pristine RuAl(110), surface Al atom (bonded to 6 Ru and 3 Al, and to S of the adsorbate; level with the adsorbate-free surface's top heavy atom) beside adsorbed atomic S, coverage 1.00 × 10¹⁴ cm⁻² by PBEsol ΔSCF on r²SCAN+rVV10 geometries (remark: its lab check passed, but had no case like this; its calibration, in a metal, may not carry over) → E_B(Al 2p3/2) (E_F = 0, calibrated to one experimental line) 72.23 eV
SiO2 on Si0.75Ge0.25(001) strained to Si, Ge atom (bonded to 3 Si at 2.35 to 2.38 Å and 1 Ge at 2.42 Å; 3.8 Å from the defect's centre; 4.7 Å into the Si0.75Ge0.25 from the interface) at a Si vacancy (charge 0; 4.8 Å into the Si0.75Ge0.25 from the interface) in a stack by HSE06 ΔSCF (remark: atoms' shifts narrowly missed their lab check; one small model of the interface; the alloy is an ordered stand-in) → Ge 2p XPS chemical shift relative to the average binding energy inside defect-free Si0.75Ge0.25 -0.12 eV
a-Al2O3 with OH coverage of 7.2 nm⁻², surface Al atom (bonded to 5 O, and to Cl of the adsorbate; 2.0 Å below the adsorbate-free surface's top heavy atom) beside intact adsorbed ZrCl4, coverage 0.90 × 10¹⁴ cm⁻² by r²SCAN ΔSCF on r²SCAN+rVV10 geometries (remark: its lab check passed, but had no case like this; one small patch, and a learned potential made the glass; the surface is metastable, as it has a lower form; its calibration, in a metal, may not carry over; a bond of the surface opens) → Al 2p3/2 core ionization energy (relative to the vacuum level of the surface with no adsorbate, calibrated using one experimental peak) 79.78 eV
the reaction CH3N(C)CH2CNCH* → CH3N(C)CH2CNC* + H* on Ni(111) by optB88-vdW//rev-vdW-DF2 (remark: the same calculation in rev-vdW-DF2 missed its lab check) → energy barrier for the surface reaction from the adsorbed initial state 0.54 eV
elementary step AlH2(CH2CHCH2)* → AlH2* + CH2CHCH2* on NiAl(110) with mixed Al/Ni termination by rev-vdW-DF2 → d_TS(Al-C), breaking bond 3.18 Å, transition-state imaginary-mode wavenumber with immobile slab atoms, sign dropped 57 cm-1, net adsorbate charge at the transition state from Bader analysis -0.25 e, ZPVE correction to the forward barrier height -0.07 eV
β-gallium oxide (C2/m, No. 12), germanium substituting for gallium, 4i site, CN = 4 (O), mean d = 1.85 Å by r²SCAN with HSE06 band edges (remark: this method missed its lab check) → highest stable charge state 1 e, lowest stable defect charge state 0.00 e
amorphous mixed oxide of indium, gallium and zinc in the atomic proportions 4:1:1, In atom (bonded to 5 O; to 6 O without the defect; 2.40 Å from the defect) at an O vacancy (charge 0; the missing O was bonded to 2 In and 2 Ga; nearest metals Ga at 1.5 Å, Ga at 1.7 Å, In at 2.3 Å, In at 2.4 Å and Ga at 3.4 Å) by r2SCAN (remark: such values missed their lab check, which had only other elements; a learned potential made the glass; the structure isn't a minimum in HSE06) → ¹¹⁵In nuclear quadrupole coupling constant (C_Q) 254 MHz, quadrupolar asymmetry parameter η_Q 0.68
uncovered, distorted (100) face of TaN in its cubic phase, surface Ta atom (bonded to 5 N, and to F of the adsorbate; 0.7 Å below the adsorbate-free surface's top heavy atom; one of 4 alike) beside reacted octafluorocyclobutane (split into C4F6 (on Ta) and 2 × F (on Ta)), coverage 0.65 × 10¹⁴ cm⁻² by r²SCAN on r²SCAN+rVV10 geometries (remark: the thin slab distorts; the surface is metastable, as it has a lower form; other products may be lower) → atoms-in-molecules (AIM) charge on Ta in the ground state 1.93 e, net Bader charge of the core-ionized tantalum atom, core-hole charge included 1.45 e, spread of initial-state Ta 4f7/2 binding-energy shifts over like sites (maximum minus minimum) 0.15 eV